When GaAl5Se6 (C2/m) is calculated with r2SCAN+rVV10, the shear modulus is 19 GPa and the Young's modulus is 46 GPa.
We ran r²SCAN on monoclinic GaScO3 (No. 12) and found that its shear modulus is 71 GPa and its Young's modulus is 185 GPa.
We ran r²SCAN on Sr3Mg4ON4 (P2/m) and found that its shear modulus is 56 GPa and its Young's modulus is 138 GPa.
When orthorhombic In2BeO4 (No. 62) is calculated with r²SCAN, the shear modulus is 64 GPa and the Young's modulus is 170 GPa.
We ran r²SCAN on triclinic YLuCs2Si2S8 (No. 1) and found that its shear modulus is 15 GPa and its Young's modulus is 37 GPa.
When monoclinic H2Si2O3 (No. 5) is calculated with r2SCAN+D4, the shear modulus is 12 GPa and the Young's modulus is 30 GPa.
We ran r²SCAN on tetragonal Sn2BeMgP4 (No. 82) and found that its shear modulus is 39 GPa and its Young's modulus is 99 GPa.
When SrBiO3 (P21/c) is calculated with r²SCAN, the shear modulus is 56 GPa and the Young's modulus is 145 GPa.